First-principles data

- FeNiS2 (iron nickel sulfide) (No. 227): PET-OMat-S (machine-learned potential) shear modulus (Hill average) 29.51 GPa, Young's modulus (Hill average) 81.36 GPa, elastic constant C11 203.1 GPa, elastic constant C12 65.92 GPa, elastic constant C44 15.41 GPa
- Mg7ZnO8 (magnesium zinc oxide) (No. 10): PW91 calculated smallest direct gap 3.671 eV
- CoCuInSb (cobalt copper indium antimonide) (No. 31), +2.4% biaxial strain in (001), no Poisson relaxation: optB88-vdW density of states within about 0.2 eV of the Fermi level 0.703 states/eV per atom
- CoNi3Si8 (cobalt nickel silicide) (No. 221): DFT-PBEsol (remark: doubtful) density of states within about 0.4 eV of the Fermi level 0.170 states/eV per atom